DFT results

Compound, Symmetry, Case, Method, Mean initial-state estimate of the Cl 2p3/2 binding energy [eV], Range of the initial-state estimates of Cl 2p3/2 over the sites [eV]
NaAgPdCl4, Pcca, element: Cl, "r2SCAN, initial state alone", 197.13, 0.48